Calculated properties

When In2B2PAs3 in Cm is calculated with DFT-r2SCAN, the a is 13.73 angstrom, the b is 3.757 angstrom, the c lattice constant is 6.754 angstrom, the ρ_calc is 5.342 g/cm3, the nearest-neighbor distance averaged over all atoms is 2.215 angstrom and the angle between the a and c axes of the conventional cell is 115.2 °. When Pt2MnMg in Pmmm is calculated with DFT-HSE06, the total magnetic moment per atom is 0.0 μ_B/atom. We ran DFT-PBEsol on ordered Hg0.25Mg0.75S in R3m and found that its B0 is 58 GPa. When Y2ScInN4 in Cmmm (+1.2% biaxial strain in the (001) plane) is calculated with DFT-PBEsol, the mean atomic volume is 13 Å3/atom. We ran DFT-r2SCAN on ordered In0.8Al0.2P in I-4m2 and found that its a is 4.113 angstrom, its c lattice constant is 29.10 angstrom, its ρ_calc is 4.326 g/cm3 and its nearest-neighbor distance averaged over all atoms is 2.505 angstrom. We ran HSE12s on CaSc2AlO in P4/mmm and found that its min. optical phonon freq. at Γ (imag. as negative) is 164.5 cm-1. We ran DFT-r2SCAN on LaCsSe2 in P-3m1 and found that its formation energy per atom is -2.1 eV atom⁻¹. When TaHfN in Cmmm (lattice fixed to that of HfZrN) is calculated with DFT-r2SCAN, the electronic DOS in a window of about ±0.2 eV centered on the Fermi energy is 0.516 states/eV per atom, the polarization-averaged intraband plasma energy is 4.407 eV and the ρ0λ averaged over transport directions is 12.63 10⁻¹⁶ Ω m². We ran DFT-HSE06 on HgZn2Te3 in P3m1 (+2.4% shear strain between [1-100] and [11-20]) and found that its min. optical phonon freq. at Γ (imag. as negative) is 27.52 cm-1. We ran DFT-PBEsol on RhIrMo2 in P4/mmm ((001) plane strained biaxially by +1.6%) and found that its mean atomic volume is 15 Å3/atom. When Al4ZnSi in I41/amd is calculated with DFT-r2SCAN, the mean atomic volume is 18 Å3/atom. When PbCdTe2 in R-3m is calculated with DFT (LDA) (remark: without LO-TO splitting), the highest phonon wavenumber at q = 0 (without LO–TO splitting) is 116 cm-1. When BiSr2SbO6 in R-3 is calculated with vdW-DF3-opt2 (remark: doubtful), the hole effective mass mh* harmonically averaged over directions is 1.307 m₀. We ran DFT-r2SCAN on Na2Ge2O5 in C2/m and found that its me* is 0.35 m₀. We ran HISS on B2 ZnMn and found that its electronic DOS in a window of about ±0.2 eV centered on the Fermi energy is 0.254 states/eV per atom, its spin polarization near the Fermi level is -24.77 % and its maximum site-projected spin moment is 4.404 μ_B. Measurements on Mn0.50Zn0.50 (alloy, β1, CsCl type, Pm-3m) find an ordered moment of 3.4 μB (for Mn, canted, total Mn moment, neutron diffraction). We ran DFT-r2SCAN on PdPt6Ti in P4/mmm (at 10 gigapascals) and found that its a is 5.488 angstrom, its c lattice constant is 3.866 angstrom, its ρ_calc is 18.89 g/cm3, its nearest-neighbor distance averaged over all atoms is 2.718 angstrom, its shortest bond length from Pt to its first coordination sphere is 2.700 angstrom and its longest Pt bond length in the first coordination shell is 2.788 angstrom.